[r2SCAN+rVV10] ordered K1.5Na0.5WTcO6 (P6_3/mmc): density = 6.01 g/cm³, energy above competing phases = 35 meV/atom, cohesive energy = 5.57 eV/atom
[r2SCAN] MnNiGa3 (P3m1): calculated band gap = 0.00 eV
[r2SCAN] Ba2HgAlSi2 (P-6m2): energy of formation = -0.46 eV per atom
[rev-vdW-DF2] Cs2TiI6 (P-3m1): net moment = 0.00 μB per atom
[r2SCAN] UFeSi (Pnma): energy of formation = -0.33 eV per atom
[r2SCAN] MgVSiO4 (Pnma): energy of formation = -2.84 eV per atom
[r2SCAN] NbO2F (P6/mmm): density = 3.61 g/cm³, cohesive energy = 6.19 eV/atom [experiment: NbO2F (Pm-3m): density = 4 g/cm³]
[PBE] NbWNi2B2 (Pmc2_1): net moment = 0.00 μB per atom
[r2SCAN+rVV10] CsCu2VS4 (Pma2): density = 3.51 g/cm³, energy above competing phases = 32 meV/atom, cohesive energy = 4.26 eV/atom
[r2SCAN] Na2Zr2O5 (C2/c): energy of formation = -3.01 eV per atom
[PBE] CsTaCl6 (R-3): density = 3.23 g/cm³, energy above competing phases = 6 meV/atom, cohesive energy = 3.81 eV/atom
[r2SCAN+U] V4O7 (P-1): density = 4.69 g/cm³, energy above competing phases = -2 meV/atom